Calculated properties

Formula  Space group  Functional  N(E) within ~0.2 eV of EF [states/eV per atom]
tetragonal Sc3Ag2Hg  P4/mmm, #123  BEEF-vdW  0.987